Simulation summary

According to r2SCAN+rVV10, RbBiS2 (R-3m) (at 300 K) has a phonon frequency below which 50% of the heat is carried of 47 1/cm and a phonon frequency below which 90% of the heat is carried of 104 1/cm.